Computed values

| crystal | space group | case | theory | remark | result | expt. |
|---|---|---|---|---|---|---|
| hexagonal antiperovskite NaBa$_3$N | - | (10$\bar{1}$0) in-plane biaxial strain of -3%, no out-of-plane cell relaxation | PET-OMat-S (machine-learned potential) | - | E(ε) − E(0) 8.534 meV/atom; average in-plane normal stress (+ tensile, − compressive) -1.080 GPa | - |
| trigonal Cd4 S1 Se1 Te2 | P3m1, no. 156 | - | PBEsol | doubtful: the gap is so narrow that the bands may be crossed or inverted | calculated direct gap E$_g$,dir 0.112 eV | - |
| Pb2SnTiO6 | P4mm | -4.5% biaxial strain in the (001) plane | PBE | - | calculated band gap 1.8 eV | - |
| monoclinic Co1 Pd1 Se2 Te2 | P2/m, no. 10 | - | r2SCAN | - | mean density of states in a window of roughly ±0.2 eV centred on E$_F$ 0.331 states/eV per atom | - |
| rhombohedral Al2 Bi1 La1 O6 | R32, no. 155 | - | PBE | - | hole effective mass (harmonic mean over directions) 1.764 m_0 | - |
| YScGaN3 | P3m1 | on the lattice of YScInN3 | HSE06 | - | calculated band gap 2.1 eV | - |
| orthorhombic Al1 As1 In2 Sb2 | Imm2, no. 44 | - | SevenNet-0 (machine-learned potential) | - | lowest Γ-point phonon frequency excluding acoustic modes (imaginary reported as negative) 44.91 cm-1 | - |
| LuF3 | P-3m1 | -1.2% biaxial strain in the (0001) plane | PBE | - | atomic volume 14 Å3/atom | - |
| YAgSTe | Pmm2 | +2% biaxial strain in the (001) plane, other dimensions held | PBE0@PBE | - | calculated band gap 1.6 eV | - |
| rhombohedral SiC (carborundum) | R$\bar{3}$m, no. 166 | - | rev-vdW-DF2 | - | enthalpy of formation 0.5 eV/atom | SiC (phase not stated): formation enthalpy -65.3 kJ/mol, or -0.338 eV/atom (298 K, marked uncertain) |
| cubic Bi1 Co1 Zr1 | F$\bar{4}$3m, no. 216 | [110] axis strained uniaxially by +0.75% | B3LYP | - | calculated band gap 1.9 eV | - |
| hexagonal S1 Se1 Ti1 | P$\bar{6}$m2, no. 187 | - | PBE+D3(BJ) | doubtful | mean density of states in a window of roughly ±0.2 eV centred on E$_F$ 0.354 states/eV per atom | - |